{"compound": "Ag1 Al7 La2", "space_group": "No. 99", "method": "HSE06", "calculated bandgap [eV]": 0.00}
{"compound": "Ga2 Gd1 Ir2", "space_group": "No. 139", "method": "PBEsol", "remark": "without LO-TO splitting", "highest phonon wavenumber at q = 0 (without LO–TO splitting) [cm-1]": 269}
{"compound": "N2 O1 V6", "space_group": "No. 162", "method": "r2SCAN", "DOS within ~0.2 eV of E_F [states/eV per atom]": 0.720}
{"compound": "Mo4 Nb1 Ru1", "space_group": "No. 35", "method": "PBEsol", "cell volume per atom [Å3/atom]": 15.4}
{"compound": "C1 Cd1 Hf2", "space_group": "No. 166", "method": "HSE06", "E_form [eV atom⁻¹]": -0.66}
{"compound": "Au1 Mo1 Ru1", "space_group": "No. 107", "method": "HSE12s", "remark": "without LO-TO splitting", "highest phonon wavenumber at q = 0 (without LO–TO splitting) [cm-1]": 244}
{"compound": "Hf4 S5 Te3", "space_group": "No. 6", "method": "rVV10", "B_0 [GPa]": 32}
{"compound": "Sc3In3Ga2N8", "space_group": "P2/m", "system": "+1.2% biaxial strain in the (010) plane", "method": "PET-OMat-S+D3(BJ) (machine-learned potential)", "strain energy [meV atom⁻¹]": 3.620, "⟨σ_∥⟩ (tension positive) [GPa]": 4.236}
{"compound": "Ru1 Si2", "space_group": "No. 225", "method": "AM05", "E_form [eV atom⁻¹]": -0.32, "lab value": "Ru1 Si2 (phase not stated): formation enthalpy -16 kcal/mol, or -0.231 eV/atom (298 K)"}
{"compound": "Lu1 O2 Sc1 Y6", "space_group": "No. 225", "method": "r2SCAN", "remark": "without LO-TO splitting", "highest phonon wavenumber at q = 0 (without LO–TO splitting) [cm-1]": 291}
{"compound": "Ga5 In1 N6", "space_group": "No. 156", "method": "r²SCAN+D4", "calculated bandgap [eV]": 1.22}
{"compound": "Ir1 Mo2 Nb1", "space_group": "No. 40", "method": "PBEsol", "cell parameter a [Å]": 4.994, "unit-cell edge length b [Å]": 7.082, "c lattice constant [Å]": 7.051, "density [g/cm³]": 12.70, "mean nearest-neighbor separation [Å]": 2.565}